First-principles data

With DFT-r2SCAN, we obtain for Hg2Ge2PAs3 (P1) an E$_{rel}$ (reference: C2 ordering, 50% unlike pairs) of 1.353 meV/atom.
Calculations on Ag$_{2}$B$_{2}$SSe$_{3}$ (P1, #1) (P1-ordered, unlike-pair fraction 50%) with DFT (LDA) (remark: doubtful: it includes the strain energy of another functional's geometry) yield an E$_{rel}$ (reference: C2 ordering, 50% unlike pairs) of 1.324 meV/atom.